Computed values

Q: What does r2SCAN meta-GGA give for IrRh in R$\bar{3}$m, rhombohedral?
A: The B$_0$ is 332 GPa.

Task: estimate the GAM result for Ni3ZnAl2 in P4/mmm.
Answer: B$_0$ 139 GPa

Task: estimate the PET-OMAD-S (machine-learned potential) result for C$_2$GaMo$_2$Ti in P6$_3$/mmc, hexagonal.
Answer: B$_0$ 212 GPa

Q: What does HSE06 hybrid DFT give for Cs$_2$F$_5$Zn in P4/mmm, tetragonal?
A: The B$_0$ is 21 GPa.

Q: What does HSE06 hybrid DFT give for CdOSc$_2$Zr in P4/mmm, tetragonal?
A: The B$_0$ is 116 GPa.

Task: estimate the rVV10 result for Sn3S5Se in P31m.
Answer: B$_0$ 36 GPa

Q: What does GGA-PBEsol give for Al$_4$Ga$_3$InSb$_8$ in R3m, rhombohedral?
A: The B$_0$ is 51 GPa.

Q: What does GGA-PBEsol give for AsBaGe$_2$PRu$_4$Sr in Amm2, orthorhombic?
A: The B$_0$ is 83 GPa.

Q: What does SG4 give for Mg5PdIn in P4/mmm?
A: The B$_0$ is 53 GPa.

Q: What does SevenNet-l3i5 (machine-learned potential) give for OY$_3$Zr in Pm$\bar{3}$m, cubic?
A: The B$_0$ is 88 GPa.

Task: estimate the GGA-PBEsol result for SrPdGa in P-6m2.
Answer: B$_0$ 57 GPa

Task: estimate the PET-OMat-S (machine-learned potential) result for CaHfIr in P4/nmm.
Answer: B$_0$ 68 GPa

Q: What does SevenNet-0 (machine-learned potential) give for BaGaOSr$_2$ in P4/mmm, tetragonal?
A: The B$_0$ is 42 GPa.

Task: estimate the r2SCAN meta-GGA result for AsGe$_4$Sb$_3$Sr$_2$ in Cm, monoclinic.
Answer: B$_0$ 42 GPa

Task: estimate the MACE-MPA-0 (machine-learned potential) result for AlGaYZn$_2$ in Imm2, orthorhombic.
Answer: B$_0$ 80 GPa

Q: What does PET-MAD-S 1.6 (machine-learned potential) give for Ba2Ga in I4/mcm?
A: The B$_0$ is 17 GPa.

Q: What does PET-OMAD-S (machine-learned potential) give for As$_3$Cd$_4$Cu$_4$P in I4mm, tetragonal?
A: The B$_0$ is 84 GPa.

Q: What does SevenNet-0 (machine-learned potential) give for AgIn$_4$Ni in P4/mmm, tetragonal?
A: The B$_0$ is 60 GPa.

Q: What does GGA-PBEsol give for Cu$_2$LaLuO$_2$Se$_2$ in P4mm, tetragonal?
A: The B$_0$ is 90 GPa.

Q: What does GGA-PBEsol give for GaO$_2$SZr$_4$ in P$\bar{6}$m2, hexagonal?
A: The B$_0$ is 167 GPa.

Q: What does GGA-PBEsol give for CdPb$_2$S$_2$Se in P3m1, trigonal?
A: The B$_0$ is 64 GPa.

Task: estimate the r2SCAN meta-GGA result for Pb$_7$S$_5$SeTe in R3m, rhombohedral.
Answer: B$_0$ 54 GPa

Q: What does GGA-PBEsol give for bismuth antimonate in Cm, monoclinic?
A: The B$_0$ is 99 GPa.

Task: estimate the GGA-PBEsol result for Al$_3$As$_4$In$_3$Sb$_2$ in P3m1, trigonal.
Answer: B$_0$ 56 GPa

Q: What does PET-OMAD-S (machine-learned potential) give for As$_4$CdIn$_2$Sn in I$\bar{4}$2m, tetragonal?
A: The B$_0$ is 54 GPa.

Q: What does SevenNet-0 (machine-learned potential) give for BeCu$_2$S$_3$SeSn in P1, triclinic?
A: The B$_0$ is 70 GPa.

Q: What does HSE06 hybrid DFT give for YPd5Sb in P4/mmm?
A: The B$_0$ is 133 GPa.

Task: estimate the r2SCAN meta-GGA result for Pd$_2$TiZn in I4/mmm, tetragonal.
Answer: B$_0$ 173 GPa

Task: estimate the PET-MAD-S 1.6 (machine-learned potential) result for SrMgSi4 in P6/mmm.
Answer: B$_0$ 48 GPa

Task: estimate the GGA-PBEsol result for Ni6Ge2Si in P-62m.
Answer: B$_0$ 187 GPa

Q: What does GGA-PBEsol give for Sn2Si2CGe3 in Amm2?
A: The B$_0$ is 74 GPa.

Q: What does GGA-PBEsol give for AuBaZn$_2$ in R3m, rhombohedral?
A: The B$_0$ is 49 GPa.